Calculated properties

PET-OMat-S (machine-learned potential) run on Ca1 Mg1 Sr1 Te3 in C2/c finished: formation energy from the elements = -1.36 eV per atom
r2SCAN+rVV10 run on ordered IrCo2Al0.5Ga2.5 in I4/mmm finished: formation energy from the elements = -0.35 eV per atom
HSE06 run on KRbCu2ZrTe4 in P2 finished: formation energy from the elements = -0.90 eV per atom
r2SCAN+D4 run on Cs2TlCl5 in I4mm finished: formation energy from the elements = -1.67 eV per atom
SCAN run on Ge1 Sb2 Se1 Te3 in R3m (remark: doubtful: it includes the strain energy of another functional's geometry) finished: formation energy from the elements = -0.10 eV per atom
HSE06 run on Al3 C4 Si2 Zr3 in P-3m1 finished: formation energy from the elements = -0.30 eV per atom
HSE06 run on Mo3Al2 in P4/mbm (remark: doubtful: it includes the strain energy of another functional's geometry) finished: formation energy from the elements = 0.03 eV per atom
SCAN run on ordered Cd0.2Zn0.8S0.8Se0.2 in R3m (remark: doubtful: it includes the strain energy of another functional's geometry) finished: formation energy from the elements = -0.85 eV per atom
SevenNet-0 (machine-learned potential) run on ordered W0.75Mo0.25Se0.5Te1.5 in P3m1 (remark: doubtful: it includes the strain energy of another functional's geometry) finished: formation energy from the elements = -0.31 eV per atom
PET-MAD-S 1.6 (machine-learned potential) run on Ge1 Pd3 Si2 in P4/mmm finished: formation energy from the elements = -0.23 eV per atom
WC run on Mo3Ag in Pm-3n finished: formation energy from the elements = 0.39 eV per atom
r2SCAN+SOC run on Au2 In1 Lu1 in Fm-3m finished: formation energy from the elements = -0.74 eV per atom